DFT results

According to r2SCAN, a (130)-oriented ScPt₂Si surface in #63 has a surface formation energy of 1.6 J/m².